Calculated properties

Calculations on HgMnI2 [R-3m, rhombohedral] with r2SCAN+U+rVV10 yield a volume of 34.8 Å³/atom.